Simulation summary

* Al$_{7}$Cu$_{16}$Tm$_{6}$ [Fm-3m], Se at infinite dilution: r2SCAN meta-GGA (remark: it replaces Al; with a chemical potential of -0.89 eV for the replaced atom) enthalpy of dissolution of the solute from its elemental form -1.03 eV